3C-SiC (F-43m) with P on 3.7% of the Si sites (1.8×10²¹ cm⁻³), periodic array of neutral dopants, at the undoped r2SCAN lattice, no spin-orbit coupling; DFT (r2SCAN) (remark: not checked against measurements); VBM shift upon doping, with host-core alignment: -0.057 eV; unfolded spectral weight of the valence band maximum: 98 %; VBM weight on P: 0.7 %; doping-induced conduction band edge shift (aligned at the host cores): -0.082 eV; Bloch character retained by the conduction band edge: 99 %; proportion of the CBM wavefunction residing on P: 5.7 %
a-HfO₂ with a surface OH coverage of 6.7 per nm², reaction C3H9Si* + H2O → C3H10OSi + H* at a full inhibitor layer of methoxytrimethylsilane (bound by SiMe3(OMe) + H* → SiC3H9* + CH4O; 2.5 per nm²), at a gas pressure of 10 Pa, in a 1.19 nm² simulation cell; transition-state theory on rev-vdW-DF2//r2SCAN+rVV10 (remark: r2SCAN+rVV10 missed its lab check on layers' densities and losses; one patch of a glass that a learned potential made; with estimated vibrations); log10 of the net rate per site in s⁻¹ at 150 °C, ignoring competing reactions: -14.0; log10 of the net rate per site in s⁻¹ at 250 °C, ignoring competing reactions: -11.3; log10 of the net rate per site in s⁻¹ at 350 °C, ignoring competing reactions: -9.4; log10 of the net rate per site in s⁻¹ at 450 °C, ignoring competing reactions: -8.0
one Cl atom replacing one O atom in amorphous In-Ga-Zn oxide (In:Ga:Zn atomic ratio 4:2:3); HSE06 (relaxed in HSE06) (remark: a learned potential made the glass; not checked against measurements; some of its traps are shallow in r2SCAN, and may ionise in a larger cell); SD of the (+1/-1) CTL over sites: 0.24 eV
wurtzite AlN (P6₃mc), H interstitial neighboring a C dopant on a N site (Hᵢ–C_N), charge +1, spin 1/2, about Cs symmetry, nucleus: Al with 3 N at 1.84 to 1.85 Å and 1 C at 2.22 Å, 2.22 Å from the atom with the most spin; hybrid DFT (HSE06) (remark: the isotropic part lacks core polarization); ²⁷Al isotropic hyperfine coupling constant: -32.1 MHz; ²⁷Al dipolar hyperfine coupling b (A∥ = a_iso + 2b): 10.8 MHz